First-principles data

formula & case & method & remark & Bader charge of the In atom [e] & total ligand charge from Bader analysis [e] & Δz(In), outward positive [angstrom] & shortest surface bond of the In atom [angstrom] & number of remaining In–surface bonds \\
\hline
clean (111) surface of bixbyite In$_{2}$O$_{3}$ & top In atom (originally bonded to 5 O) carrying 1 CF3COO (the surface has 1 H on its O atoms), 1.78 nm² surface cell & r2SCAN+rVV10 & a state may be metastable & 1.98 & -0.79 & 0.11 & 2.10 & 5 \\